Li2PbGeS4 [I-42m] by DFT-r2SCAN => effective mass of conduction electrons within the a–b plane 0.44 m_e, effective electron mass in the c direction 0.54 m_e
SrCaMgBi2 [Cmc21] by r2SCAN+rVV10 => electron m* (∥ a) 0.13 m_e, effective electron mass in the c direction 0.70 m_e, m_e* along b 0.83 m_e
calcium monotelluride (CaTe) [P63/mmc] by r2SCAN+rVV10 => effective mass of conduction electrons within the a–b plane 0.36 m_e, effective electron mass in the c direction 0.76 m_e
Tl2MnF5·H2O [Cmcm] by r2SCAN+U+rVV10 => m_e* along b 2.5 m_e, electron m* (∥ a) 2.7 m_e
Cs2MnBr4 [Pnma] by r2SCAN+U+rVV10 => m_e* along b 0.44 m_e, effective electron mass in the c direction 0.48 m_e, electron m* (∥ a) 0.52 m_e
Cu2ZnSnSeS3 [P1] by DFT-r2SCAN => m_e* at 28° from the (010) plane normal 0.11 m_e, m_e* (26° from [001]) 0.12 m_e, effective mass of electrons at an angle of 5° to the normal of the (100) plane 0.13 m_e
CsRb3Mg2Sn2 [Pm] by DFT-r2SCAN => m_e* along b 0.22 m_e, electron effective mass along an axis tilted 9 degrees from [10−1] 0.34 m_e, electron effective mass along an axis tilted 7 degrees from [101] 0.58 m_e
Fr3Hg2Cl7 [I4/mmm] by r2SCAN+rVV10 => effective mass of conduction electrons within the a–b plane 0.34 m_e, effective electron mass in the c direction 1.6 m_e
NiSnF4 [C2] by r2SCAN+U+rVV10 => m_e* along b 0.80 m_e, m_e* (4° from [001]) 1.4 m_e, effective mass of electrons at an angle of 4° to the normal of the (100) plane 5.4 m_e
Sr7Y6F31 [R3] by DFT-r2SCAN => effective mass of conduction electrons within the a–b plane 1.6 m_e, effective electron mass in the c direction 2.0 m_e
LiUBr6 [C2/c] by r2SCAN+rVV10 => electron m* (∥ a) 17 m_e, m_e* along b 18 m_e
K2Y2US6 [C2/m] by r2SCAN+rVV10 => electron m* at 3° relative to the a axis 15 m_e, m_e* along b 27 m_e
CsCuBrCl [Cmcm] by r2SCAN+rVV10 => electron m* (∥ a) 0.26 m_e, m_e* along b 0.41 m_e, effective electron mass in the c direction 0.43 m_e
Sr2ZnAsN [P21/m] by DFT-r2SCAN => electron effective mass along an axis tilted 20 degrees from [101] 0.63 m_e, m_e* along b 0.66 m_e, electron effective mass along an axis tilted 7 degrees from [10−1] 1.8 m_e
caesium tungstate (Cs2WO4) [Pnma] by DFT-r2SCAN => m_e* along b 0.48 m_e, effective electron mass in the c direction 0.54 m_e, electron m* (∥ a) 0.68 m_e
Sr2SiS8O28 [P21/c] by DFT-r2SCAN => electron effective mass along an axis tilted 18 degrees from [10−1] 0.76 m_e, m_e* along b 0.78 m_e, electron effective mass along an axis tilted 19 degrees from [101] 0.81 m_e
Rb2PuO2Cl4 [C2/m] by r2SCAN+rVV10 => m_e* along b 6.3 m_e
Na4HgI4 [I4/m] by r2SCAN+rVV10 => effective mass of conduction electrons within the a–b plane 1.4 m_e, effective electron mass in the c direction 1.2 m_e
Li3CeSe3 [R-3] by DFT-r2SCAN => effective mass of conduction electrons within the a–b plane 40 m_e
In4AtBr3 [Cmmm] by r2SCAN+rVV10 => electron m* (∥ a) 0.28 m_e, m_e* along b 0.30 m_e, effective electron mass in the c direction 0.33 m_e
Bi4Cu3V2O14 [P-1] by DFT-r2SCAN => effective electron mass in the c direction 7.8 m_e, m_e* at 25° from b 31 m_e
Mg3CdBr8 [R-3m] by r2SCAN+rVV10 => effective mass of conduction electrons within the a–b plane 0.36 m_e, effective electron mass in the c direction 0.51 m_e
CaBiO2F [P21/m] by DFT-r2SCAN => electron m* (∥ a) 0.52 m_e, m_e* along b 0.57 m_e
CsIF4 [I4/mcm] by DFT-r2SCAN => effective mass of conduction electrons within the a–b plane 1.1 m_e, effective electron mass in the c direction 1.2 m_e
MgCr3(SO4)6 [P1] by r2SCAN+U => electron effective mass along an axis tilted 11 degrees from [101] 16 m_e, electron effective mass along an axis tilted 17 degrees from [11−1] 39 m_e
Li4AlNbO6 [C2] by DFT-r2SCAN => electron m* at 14° relative to the a axis 2.3 m_e, m_e* along b 2.5 m_e, m_e* at 14° from the ab-plane normal 11 m_e
PbTcI6 [C2/m] by r2SCAN+rVV10 => m_e* along b 5.1 m_e, m_e* (11° from [001]) 6.1 m_e, effective mass of electrons at an angle of 11° to the normal of the (100) plane 9.0 m_e
SrBiNbO6 [P-31c] by DFT-r2SCAN => effective mass of conduction electrons within the a–b plane 0.52 m_e
Y2Te2S [Ibam] by r2SCAN+rVV10 => m_e* along b 0.28 m_e, effective electron mass in the c direction 0.36 m_e, electron m* (∥ a) 1.1 m_e
MgRhF5 [C2/c] by DFT-r2SCAN => effective electron mass in the c direction 1.0 m_e, m_e* along b 12 m_e, effective electron mass along a* 35 m_e
C12H2AgBr2N4 [P-1] by r2SCAN+rVV10 => m_e* at 7° from the ab-plane normal 1.1 m_e, m_e* at 16° from the (010) plane normal 3.1 m_e, electron m* at 17° relative to the a axis 3.7 m_e
CsAg(BF4)2 [R-3] by DFT-r2SCAN => effective mass of conduction electrons within the a–b plane 0.81 m_e, effective electron mass in the c direction 1.0 m_e